Computed values

Formula	Space group	System	Functional	Remark	Result	experiment
Si–O bond scission in Si(OH)3-OSiH3, a molecular model of SiO2, via acidic hydrolysis with H3O⁺ in water	-	explicit solvation by 3 further H2O, 1 mol dm⁻³ etchant, by an associative mechanism	ωB97M-V/SMD//B3LYP-D4	this method missed its lab check; probably too high, as the hydronium must stay beside the bond	gas-phase electronic contribution to ΔG‡ at 25 °C -16.4 kJ mol⁻¹; continuum solvation contribution to the Gibbs energy of activation at 25 °C 37.1 kJ mol⁻¹; zero-point energy contribution to the Gibbs free energy of activation at 25 °C 5.3 kJ mol⁻¹; thermal enthalpy contribution to the Gibbs free energy of activation at 25 °C -5.3 kJ mol⁻¹; ΔG‡ − ΔH‡ at 25 °C (entropic term, −TΔS‡) 64.7 kJ mol⁻¹	-
removal of CN from gaseous CH2FCN to leave CH2F	-	parent molecule: fluoroacetonitrile	PBE0-D3(BJ)//ωB97X-D3(BJ)	not checked against measurements	bond dissociation energy at 0 K 5.05 eV	-
conversion of the ring species cyclo[C(CH2CH3)CH2CH2CH2CH]* to cyclo[C(CH2CH3)CH2CH2CHCH]* with release of H* onto Al/Co-terminated CoAl(110)	-	-	rev-vdW-DF2	this method missed its lab check	transition-state energy relative to the adsorbed reactant 0.22 eV; apparent activation barrier, referenced to the gas-phase reactant -0.90 eV	-
a-WO3 surface (4.1 OH nm⁻²) representing the native oxide of tungsten	-	reaction O-[C3H9Si]* + MoCl5 → O-MoCl4* + [C3H9Si]Cl at a full inhibitor layer of (dimethylamino)trimethylsilane (bound by SiMe3(NMe2) + H* → SiC3H9* + C2H7N; 2.7 per nm²), simulation cell cross-section 1.46 nm²	r2SCAN+rVV10	a surface atom is drawn up, over an unknown barrier; an unconfirmed saddle; one patch of a glass that a learned potential made	Bader charge of the reacting O atom at the transition state -1.22 e; Bader charge of the reacting Si atom at the transition state 2.88 e; Bader charge of the reacting Mo atom at the transition state 2.21 e; Bader charge of the reacting Cl atom at the transition state -0.54 e	-
the second intermediate in the aqueous cleavage of the Si-Ge bond of SiH2(GeH3)-GeH3 (a cluster model of SiGe) by OH⁻ with N(CH3)4⁺	-	3 further explicit waters, etchant at 1 mol/L, its parts already together, associative path; at this point: with the bond broken and a new group on the center	B3LYP-D4/C-PCM	-	Si–Ge distance to the leaving group 7.618 Å; d(Si–O) of the new bond 1.661 Å; angle between the newly bound group and the leaving group at the reaction center 46 deg	-
amorphous phase of InGaZnO4 (270 K/ps quench)	-	Ga atom (bonded to 4 O; to 5 O without the defect; 2.39 Å from the defect) at an O vacancy holding two H (charge +2; as one H on metal and a hydroxyl; the missing O was bonded to 2 In and 2 Ga; nearest metals Ga at 1.8 Å, In at 2.0 Å, Ga at 2.4 Å, In at 2.6 Å and In at 3.7 Å)	LAK on r2SCAN geometries	such values missed their lab check; a learned potential made the glass	⁷¹Ga quadrupolar coupling constant C_Q -12.4 MHz	-
titanium disilicide (TiSi2)	Cmcm, No. 63	F(Ti) defect	LAK + defect scattering theory	not checked against measurements; a host atom left its site as it relaxed	average residual resistivity per at.% over crystal directions, dilute limit 98.9 μΩ cm per at.%	-
pair of neutral In and Xe atoms in vacuum	-	lowest electronic state found, classical scattering, repulsive part of the potential, vs. center-of-mass energy	scalar-relativistic MP2	not checked against measurements	diffusion cross-section Q⁽¹⁾ at E = 100 eV 5.89 Å²; diffusion cross-section Q⁽¹⁾ at E = 300 eV 3.73 Å²	-
silicon (Si)	-	Al(Si)-O(i) pair, charge 0, spin 1/2, about Cs symmetry, nucleus: O with 1 Si at 1.61 Å and 1 Al at 1.69 Å, part of the defect, 2.86 Å from the atom with the most spin	HSE06	this charge is never the stable one; probably depends on the cell's size; sensitive to the k-mesh	electric quadrupole interaction constant eQV_zz/h of O-17 -3.48 MHz; η_EFG 0.54; ∫(ρ↑ − ρ↓) dV over the atom's Voronoi cell 0.033 electrons; integrated s spin density inside the atomic PAW sphere 0.003 electrons; p contribution to the site's PAW-sphere spin magnetisation 0.023 electrons	-
gaseous triethoxoaluminium (Al(OEt)3)	-	C atom (bonded to 2 H, O and C; one of 3 alike), isolated molecule	PBEsol ΔSCF on r2SCAN+rVV10 geometries	its lab check passed, but lacked some of these elements	C 1s binding energy (referenced to the vacuum level, calibrated to one measured line) 292.03 eV; C 1s XPS peak shift in binding energy, referenced to C with 4 bonded H neighbours in CH4 vapour 1.19 eV	-
single Sn adatom on a free-standing pristine 1H-MoTe2 monolayer	-	-	r2SCAN+rVV10	not checked against measurements; the top is a crossing of two electronic states; a trap on the path costs more to leave; assumes that the spin changes freely	through-plane migration barrier across the sheet from the landing site 2.36 eV	-
fcc La	Fm-3m	-	GGA-PBEsol	the structure isn't fully relaxed; the lattice has imaginary phonons at 295 K in one or more functionals	lattice parameter a 5.129 Å	a = 5.303 Å (β (ccp))
the gas-phase dissociative ionization e⁻ + CuF(vtms) → CuF⁺ + SiMe3(vinyl) + 2 e⁻	-	vtms: vinyltrimethylsilane	ωB97M-V//ωB97X-D3(BJ)	not checked against measurements	thermochemical reaction threshold ΔE(0 K) 12.26 eV	-
bcc Mo(110) / Rh2Si-terminated MnP-type RhSi(101) junction	-	bottom-to-top order, 8:2 surface-cell match, maximum strain 2.7%, 4° twist between close-packed rows of successive crystals	r²SCAN	an idealized interface	net Bader charge of the lower Mo normalized to interface area 3.1 e/nm²; net areal Bader charge of the upper RhSi layer -3.1 e/nm²	-
isolated slab with 8 metal-atom layers built from bulk ferroelectric Pca21 Hf0.5Zr0.5O2 in the (101) orientation	-	polarization along c, alternating Hf and Zr planes, 2 O per 37 Å² cell on each surface replaced by 2 F each	r2SCAN+rVV10	not checked against measurements; it may have no barrier to the lower form; only metastable	mean bond length in cation plane 7 from the P+ surface 2.148 Å; mean bond length in cation plane 8 from the P+ surface 2.023 Å	-
P63mc ZnO containing 2.6×10²¹ cm⁻³ of Br_O substitutional defects (6.25% of O sites)	-	non-SOC calculation, ordered array of neutral impurities, host at its undoped r2SCAN lattice constants	LAK on r2SCAN geometries	not checked against measurements	number of conduction electrons per impurity atom 1	-